zinc-blende GaAs in F-43m, interstitial Ni by DFT-r2SCAN => distance from the Ni atom to its nearest neighbour, As (charge +1) 2.35 Å
cubic boron arsenide, Ni substitutional on B (NiB) by DFT-HSE06 => distance from the Ni atom to its nearest neighbour, As (charge +1) 2.18 Å, displacement of the Ni atom from the lattice site (charge +1) 0.23 Å, distance from the Ni atom to its nearest neighbour, As (charge 0) 2.19 Å, displacement of the Ni atom from the lattice site (charge 0) 0.16 Å, distance from the Ni atom to its nearest neighbour, As (charge -1) 2.18 Å, displacement of the Ni atom from the lattice site (charge -1) 0.15 Å
cubic In3AlAs4 in No. 215, Ni substitutional on In (NiIn), an ordered alloy by DFT-HSE06 => distance from the Ni atom to its nearest neighbour, As (charge 0) 2.39 Å, displacement of the Ni atom from the lattice site (charge 0) 0.02 Å, distance from the Ni atom to its nearest neighbour, As (charge -1) 2.42 Å, displacement of the Ni atom from the lattice site (charge -1) 0.15 Å